Simulation summary

| formula | symmetry | system | theory | remark | result |
|---|---|---|---|---|---|
| Nb2Ru3Al | P4/mmm, No. 123 | - | rVV10 | - | density of states within about 0.4 eV of the Fermi level 0.862 states/eV per atom |
| Hg2ZnTe3 | Cc | (010) surface, 6.8 Å film | PBEsol | - | ionization energy 4.95 eV |
| Pd7SnP2Te2 | I4/mmm | - | r2SCAN+SOC | doubtful: it includes the strain energy of another functional's geometry | formation energy -0.45 eV/atom |
| Pb5Cd2Se2Te5 | Cm | Br substituting for Te (site 2 of 5), 1 in 15 | r²SCAN | doubtful: it includes the strain energy of another functional's geometry | substitution energy -0.49 eV |
| CdPb3Ta4O14 | R-3m | - | MACE-MPA-0+D3(BJ) (machine-learned potential) | - | formation energy -2.47 eV/atom |
| Ta3Nb2W5 | P2/m, No. 10 | - | PBEsol | - | lowest optical phonon at the zone centre (negative if imaginary) 61.98 cm⁻¹ |
| (0 1 0) Fe5PtPdNi3 surface | Amm2, No. 38 | 7.2 Å thin film | r²SCAN | - | work function 4.63 eV |
| (0 1 0) SrY2Ni4Ga2 surface | C2/m, No. 12 | 8.1 Å thin film | vdW-DF2 | - | density of states within about 0.2 eV of the Fermi level 0.876 states/eV per atom |
| Ca2CoPt3Si4 | P-4m2, No. 115 | neutral point defect V_Si (site 2 of 3), 30-atom simulation cell | r²SCAN | - | mean outward shift of the defect site's first shell of neighbours 0.009 Å; largest shift of a host atom 0.061 Å |
| FeAl | Imma | (010) surface, 8.0 Å film | PET-OMat-S (machine-learned potential) | - | surface energy 2.00 J/m2 |
| Sc2Pd2Sn | P4/mbm, No. 127 | - | PBEsol | - | volume 18.5 Å³/atom |
| Sc2CF2 | P-3m1, No. 164 | - | PET-MAD-S 1.6+D3(BJ) (machine-learned potential) | - | bulk modulus 73 GPa |